| Compound | Theory | Remark | Result |
|---|---|---|---|
| a single W adatom on two layers of pseudomorphic Pd on Ru(0001) | r2SCAN+rVV10 | not checked against measurements; the added element's arrangement is assumed | hopping diffusion barrier in the easiest direction 0.134 eV; barrier for exchange with a surface atom 0.615 eV |
| atomic Sb on single-layer graphene (isolated adatom) | rev-vdW-DF2 | the same calculation in r2SCAN+rVV10 missed its lab check on barriers; a barrier under about 0.01 eV isn't resolved; the search for paths was incomplete | hopping diffusion barrier in the easiest direction 0.001 eV |
| a single Pd adatom on bare InAs(110) | rev-vdW-DF2 | the same calculation in r2SCAN+rVV10 missed its lab check on barriers; the adatom is metastable, as it's lower once it enters or rearranges the surface; it may sink or react before it hops; it lies within the top layers, so is no ordinary adatom | hopping diffusion barrier in the easiest direction 0.184 eV; hopping diffusion barrier in the second easiest direction 0.995 eV |
| isolated Mg atom adsorbed on the basal plane of single-layer 1T-HfS2 | r2SCAN+rVV10 | this method missed its lab check on barriers; may depend on the cell and k-mesh | hopping diffusion barrier in the easiest direction 0.413 eV |